Calculated properties

At the HSE06 on r2SCAN geometries level, slip by 1/2[11̄0] on the (111) plane in gallium antimonide (GaSb) (space group F4̄3m) (shuffle set, p = 10×10²⁰ cm⁻³) (remark: not checked against measurements; the cell has little or no gap) shows an unstable SFE with out-of-plane relaxation only of 1037 mJ/m².